DFT results

TiSnSe4 (P2/m), sheet, 2 layers / vdW-DF2 / density of states within about 0.2 eV of the Fermi level: 0.279 states/eV per atom
CsKS (F-43m), (110) surface, 10.9 Å film / RPBE / theoretical band gap: 1.92 eV
Hf2ZrTiN4 (I4/mmm), Se_{N} (next to 2 Hf, 2 Ti and 2 Zr), sublattice concentration 1/16 / GGA-PBE (remark: doubtful: it includes the strain energy of another functional's geometry) / substitution energy: 4.33 eV
TiTaCN (R3m) / r2SCAN meta-GGA / density of states within about 0.4 eV of the Fermi level: 0.323 states/eV per atom